First-principles data

We ran HSE06 on Ta2AlC MAX phase in P63/mmc (r2SCAN structure) and found that its average carrier speed at the Fermi level is 7.99 ×10⁵ m/s.
When the (3 1 0) surface plane of AlCu in C2/m, no. 12 (outer planes as cut: Cu/Al2/Al/Cu at depths of 0.0/0.4/0.5/0.9 Å, axes: 12.1 × 4.1 × 6.9 Å) is calculated with r2SCAN+rVV10//rev-vdW-DF2 (remark: not checked against measurements), the surface energy per unit area (at mid-range chemical potentials) is 1.80 J/m².
When an adatom of N on free-standing monolayer 2H-MoSe2 is calculated with dielectric-dependent range-separated hybrid r2SCAN (remark: the same atoms are lower as another defect; such values missed their lab check), the ε(1+/0) − E_v is 0.40 eV, the E_c − ε(1+/0) is 2.04 eV, the ε(+1/0) − E_vac is -5.59 eV, the ε(0/1−) − E_v is 1.72 eV, the E_c − ε(0/1−) is 0.72 eV and the ε(0/-1) − E_vac is -4.27 eV.
When CO₂(a) → CO(a) + O(a) on the Co(0001) facet is calculated with rev-vdW-DF2 (remark: this method missed its lab check), the reaction barrier measured from the adsorbed reactant is 0.23 eV and the transition-state level on the energy profile, with the gas-phase reactant as zero is 0.07 eV.
When As at the N position (As_N) in α-silicon nitride (Wyckoff 6c, CN = 3 (Si), d_avg = 1.73 Å) is calculated with r2SCAN with HSE06 band edges (remark: a charge may not be stable; a further charge may be stable; the carriers may be the host's own), the most positive thermodynamically stable charge state is 4 e.
We ran r2SCAN+rVV10 on 3-hexyne adsorbed on bare RuO2(110) (0.85 intact molecules per nm²) (remark: the slab's magnetism is unchecked; the slab's magnetism is probably much exaggerated) and found that its total Bader charge summed over the adsorbate atoms, net of nuclear charge is 1.34 e, its adsorbate-induced work-function shift, Δφ is -1.15 eV and its absolute net spin population of the adsorbate from Hirshfeld analysis is 0.08 μB.
We ran PBEsol at r2SCAN's lattice on F at the O position paired with an interstitial H atom (F_O–Hᵢ) in HfZrO₄ (HZO) in Pc, no. 7 (polar orthorhombic phase, Hf and Zr in alternate (001) planes, charge 0, at a 3-fold site of O, C1 symmetry, local vibrational mode: the 3rd highest of 3) and found that its harmonic frequency calculated in the 96-atom host supercell with one k-point is 1020 cm⁻¹.
When an O atom (bonded to 1 In and 3 Zn; 2.63 Å from the defect) at an O vacancy holding two H (charge 0; as two H on metals; the missing O was bonded to 3 In and 1 Zn; nearest metals In at 2.1 Å, Zn at 2.1 Å, In at 2.2 Å, In at 2.6 Å and Zn at 2.9 Å) in amorphous In-Zn-O with In:Zn = 1:3 is calculated with r2SCAN (remark: such values missed their lab check; a learned potential made the glass), the ¹⁷O quadrupolar coupling constant C_Q is 2.57 MHz and the EFG tensor asymmetry is 0.70.
When the (1 1 1) surface plane of ScSi (scandium monosilicide) in Cmcm, no. 63 (outer planes as cut: Si/Sc/Sc/Si at depths of 0.0/0.1/0.7/0.9 Å, axes: 4.0 × 9.9 × 3.7 Å) is calculated with RPBE//rev-vdW-DF2 (remark: not checked against measurements), the electron work function is 3.95 eV.
We ran r2SCAN+rVV10 on polar orthorhombic (Pca21) ZrO₂ with Ba on 3.12% of the cation sites and compensating vacancies on 1.56% of the O sites (ε = -1% (biaxial), (001) film, Zr₃₁BaO₆₃ SQS supercell, uniform P reversal, spacer and polar layers trading places) (remark: this method missed its lab check; real films switch at far lower fields) and found that its intrinsic coercive field from the maximum slope of the switching path, forward is 10.4 MV/cm and its intrinsic E_c from the steepest slope of the path (backward) is 7.9 MV/cm.
When the gas-phase dissociative ionization e⁻ + Ir(thd)(CO)2 → Ir(CO)2 + thd⁺ (rearranged) + 2 e⁻ (thd: 2,2,6,6-tetramethyl-3,5-heptanedionato) is calculated with r2SCAN-D4//ωB97X-D3(BJ) (remark: not checked against measurements), the thermochemical threshold at 0 K is 10.87 eV.
When the gas-phase dissociative electron attachment e⁻ + isoprene → CH3C(CH2)CHCH + H⁻ (parent molecule: 2-methyl-1,3-butadiene) is calculated with ωB97M-V//ωB97X-D3(BJ) (remark: not checked against measurements), the thermochemical threshold at 0 K is 3.95 eV.
We ran r2SCAN-D4//ωB97X-D3(BJ) on gaseous SiMe(OH)2 (name: dihydroxo(methyl)silicon) (remark: not checked against measurements) and found that its vertical ionisation energy (VIE) is 7.70 eV, its adiabatic ionization energy (AIE) is 6.44 eV, its VEA is 0.28 eV, its adiabatic electron affinity EA_ad is 0.86 eV and its E(neutral) − E(anion) at the anion's equilibrium geometry is 1.42 eV.
When AlHBr(a) → AlBr(a) + H(a) on the W(110) facet is calculated with r2SCAN+rVV10//rev-vdW-DF2 (remark: the same calculation in rev-vdW-DF2 missed its lab check), the reaction barrier measured from the adsorbed reactant is 0.33 eV.
We ran r2SCAN+rVV10 on ClF3 adsorbed on bare Rh(111) (coverage 1.01 per nm², reacted: split into Cl (on Rh) and 3 × F (on Rh), 3 Cl-F bonds opened) (remark: this method missed its lab check) and found that its E_ads for reactive adsorption from the gas phase (negative if exothermic) is -8.57 eV.
When AuPb3 in I-42m (r2SCAN structure) is calculated with r2SCAN with spin–orbit coupling, the resistivity–mean free path product for transport along a, constant-λ approximation is 34.8 ×10⁻¹⁶ Ω m², the ρλ along the c axis at constant λ is 19.0 ×10⁻¹⁶ Ω m² and the resistivity-mean free path product ρλ in the constant-λ approximation (from the orientationally averaged conductivity) is 27.2 ×10⁻¹⁶ Ω m².